Formula  Space group  Case  Functional  Result
trigonal CdMgNF  No. 156  +3% biaxial strain in (0001), no Poisson relaxation  GGA-PBEsol  E_strained − E_unstrained 13.33 meV/atom; average in-plane stress (σ_xx + σ_yy)/2 (tensile > 0) 4.636 GPa
GeBiSbTe4  C2/m  +2% biaxial strain in the (001) plane  PET-OMat-S (machine-learned potential)  E_strained − E_unstrained 3.525 meV/atom; average in-plane stress (σ_xx + σ_yy)/2 (tensile > 0) 0.943 GPa
orthorhombic Ni11PdFe2Mn2  No. 38  +2% biaxial strain in (100), no Poisson relaxation  SevenNet-l3i5 (machine-learned potential)  E_strained − E_unstrained 10.27 meV/atom; average in-plane stress (σ_xx + σ_yy)/2 (tensile > 0) 7.042 GPa
beta-silver bismuth selenide  -  +1.5% uniaxial strain parallel to [0001]  GGA-PBE  E_strained − E_unstrained 0.706 meV/atom; σ_uniaxial (tensile > 0) 0.605 GPa